First-principles data

TiTaSi2 (space group No. 25) | r2SCAN meta-GGA | heat of formation -0.36 eV per atom